Calculated properties

According to PBEsol, ZrY5Sb6(010) in C2/m (19.3 Å thin film) has a density of states N(E) averaged over approximately EF ± 0.2 eV of 0.299 states/eV per atom. According to PBEsol, Zn2RuTi3(101) in P4/mmm (8.8 Å thin film) has a density of states N(E) averaged over approximately EF ± 0.2 eV of 0.887 states/eV per atom. According to MS-B86bl, RuMn5Nb6(001) in Immm (6.5 Å thin film) has a density of states N(E) averaged over approximately EF ± 0.2 eV of 0.864 states/eV per atom, a spin polarization near EF of -39.45 % and a largest single-site spin moment (m_max) of 2.586 μ_B. According to HSE06, ZnAgMn(110) in P4/nmm (3.9 Å thin film) has a density of states N(E) averaged over approximately EF ± 0.2 eV of 0.469 states/eV per atom. At the LDA level, CuNi4Pt5(110) in P4/mmm (3.8 Å thin film) shows a density of states N(E) averaged over approximately EF ± 0.2 eV of 1.820 states/eV per atom, a spin polarization near EF of -45.15 % and a largest single-site spin moment (m_max) of 0.736 μ_B. At the HSE12s level, the (100) surface of LaRu2Ge2 in I4/mmm (6.4 Å film) shows a density of states N(E) averaged over approximately EF ± 0.2 eV of 0.477 states/eV per atom. At the PBEsol level, PtCaP(11-20) in P-6m2 (4.0 Å thin film) shows a density of states N(E) averaged over approximately EF ± 0.2 eV of 0.784 states/eV per atom. At the r²SCAN level, SnCoMg2(11-20) in P6_3/mmc (8.8 Å thin film) shows a density of states N(E) averaged over approximately EF ± 0.2 eV of 0.754 states/eV per atom. At the r²SCAN level, the (100) surface of Zr2Co2Sn in P4/mbm (10.6 Å film) shows a density of states N(E) averaged over approximately EF ± 0.2 eV of 0.669 states/eV per atom. According to HSE03, a (110)-oriented slab of InZnBa2 (thickness ≈ 14 Å) has a density of states N(E) averaged over approximately EF ± 0.2 eV of 0.789 states/eV per atom. At the optB88-vdW level, the (110) surface of TiHfCN in P4/mmm (4.4 Å film) shows a density of states N(E) averaged over approximately EF ± 0.2 eV of 0.350 states/eV per atom. At the PBEsol level, Ti3TaAl2C2 in P3m1 shows a density of states N(E) averaged over approximately EF ± 0.2 eV of 0.361 states/eV per atom. According to HISS+SOC, RhRuZrHf(110) in F-43m (4.6 Å thin film) has a density of states N(E) averaged over approximately EF ± 0.2 eV of 0.503 states/eV per atom. At the vdW-DF3-opt1 level, RhRuTi2 in Fm-3m shows a density of states N(E) averaged over approximately EF ± 0.2 eV of 0.949 states/eV per atom and a mean Fermi velocity ⟨vF⟩ of 3.196 10⁵ m/s. According to r²SCAN, the (001) surface of Nb8Pd in Fmmm (6.9 Å film) has a density of states N(E) averaged over approximately EF ± 0.2 eV of 1.255 states/eV per atom. According to PBEsol, Sn3Ge4C(11-20) in P3m1 (10.1 Å thin film) has a density of states N(E) averaged over approximately EF ± 0.2 eV of 0.271 states/eV per atom. According to r²SCAN, HfCu2P2(10-11) in P-3m1 (8.6 Å thin film) has a density of states N(E) averaged over approximately EF ± 0.2 eV of 0.401 states/eV per atom. According to LDA, GaNiFe2(100) in I4/mmm (6.9 Å thin film) has a density of states N(E) averaged over approximately EF ± 0.2 eV of 0.983 states/eV per atom, a spin polarization near EF of -46.11 % and a largest single-site spin moment (m_max) of 2.580 μ_B. According to r²SCAN, a (100)-oriented slab of SnLaMg2Ge (t ≈ 9 Å, outermost Mg atoms replaced with Cd) (remark: doubtful) has a density of states N(E) averaged over approximately EF ± 0.2 eV of 0.314 states/eV per atom. According to BEEF-vdW, BiSn4Te5(110) in I4/m (14.1 Å thin film) (remark: doubtful) has a density of states N(E) averaged over approximately EF ± 0.2 eV of 0.479 states/eV per atom. According to rev-vdW-DF2, a (001)-oriented slab of RhIr2 (t ≈ 11 Å, outermost Rh atoms replaced with Au) has a density of states N(E) averaged over approximately EF ± 0.2 eV of 1.215 states/eV per atom. According to WC, GaMgAs(001) in C2 (7.5 Å thin film) has a density of states N(E) averaged over approximately EF ± 0.2 eV of 0.054 states/eV per atom. At the HSE06 level, Rh6Mg2C(111) in Fm-3m (9.0 Å thin film) shows a density of states N(E) averaged over approximately EF ± 0.2 eV of 0.449 states/eV per atom. According to LDA, a (110)-oriented slab of AlIr2W (t ≈ 10 Å, outermost Al atoms replaced with Ag) has a density of states N(E) averaged over approximately EF ± 0.2 eV of 0.588 states/eV per atom.